{"compound": "KAgAcScSe4", "space_group": "#10", "method": "HSE06", "remark": "doubtful: the cell and its end members may not have kept one structure", "energy of mixing from K2AcScSe4 and Ag2AcScSe4 in the P2/m structure [meV/atom]": -2.186}